DFT results

Calculations on the Be-B pair (Be(C)–B(C)) in cubic diamond (C) (most favourable atomic arrangement for each defect charge) with HSE06 (remark: the pair may not be bound) yield a relaxation volume (charge -2, Fermi level at the valence band top) of 5.9 Å³, a relaxation volume (charge -2, Fermi level at the conduction band bottom) of 4.1 Å³, a slope of the formation energy with tensile biaxial strain in the (001) plane (charge -2, Fermi level at the valence band top) of -302 meV/%, a slope of the formation energy with tensile strain under uniaxial stress along [110] (charge -2, Fermi level at the valence band top, minimum over orientations) of -184 meV/% and a slope of the formation energy with tensile strain under uniaxial stress along [110] (charge -2, Fermi level at the valence band top, maximum over orientations) of -115 meV/%. With r2SCAN, we obtain for the H-Si pair (H(i)–Si(In)) in InP (most favourable atomic arrangement for each defect charge) (remark: the pair may not be bound) a relaxation volume (charge +2, Fermi level at the valence band top) of 0.5 Å³, a relaxation volume (charge +2, Fermi level at the conduction band bottom) of 27.8 Å³, a slope of the formation energy with tensile biaxial strain in the (001) plane (charge +2, Fermi level at the valence band top, minimum over orientations) of -27 meV/%, a slope of the formation energy with tensile biaxial strain in the (001) plane (charge +2, Fermi level at the valence band top, maximum over orientations) of 11 meV/%, a slope of the formation energy with tensile strain under uniaxial stress along [110] (charge +2, Fermi level at the valence band top, minimum over orientations) of -37 meV/% and a slope of the formation energy with tensile strain under uniaxial stress along [110] (charge +2, Fermi level at the valence band top, maximum over orientations) of 9 meV/%. Calculations on a Rh interstitial (Rh(i)) in GaAs (most favourable atomic arrangement for each defect charge) with HSE06 yield a relaxation volume (charge +1, Fermi level at the valence band top) of 9.9 Å³, a relaxation volume (charge +1, Fermi level at the conduction band bottom) of 28.7 Å³, a slope of the formation energy with tensile biaxial strain in the (001) plane (charge +1, Fermi level at the valence band top) of -51 meV/% and a slope of the formation energy with tensile strain under uniaxial stress along [110] (charge +1, Fermi level at the valence band top) of -25 meV/%. Calculations on P on C's site next to Ti on Si's site in 4H-SiC (space group P63mc) (in its lowest form at each charge) with HSE06 (remark: not checked against measurements) yield a relaxation volume (charge +1, Fermi level at the valence band top) of 15.0 Å³, a relaxation volume (charge +1, Fermi level at the conduction band bottom) of 15.4 Å³, a slope of the formation energy with tensile biaxial strain in the (001) plane (charge +1, Fermi level at the valence band top) of -573 meV/% and a slope of the formation energy with tensile strain under uniaxial stress along [100] (charge +1, Fermi level at the valence band top) of -227 meV/%.